Simulation summary

Q: What does PBEsol give for zinc-blende AlP in F-43m (+1% biaxial strain in the (111) plane)?
A: The volume is 20.8 Å³/atom.

Q: What does PBE give for beta-tungsten monoboride?
A: The density of states within about 0.2 eV of the Fermi level is 0.391 states/eV per atom and the mean Fermi velocity is 6.724 10⁵ m/s.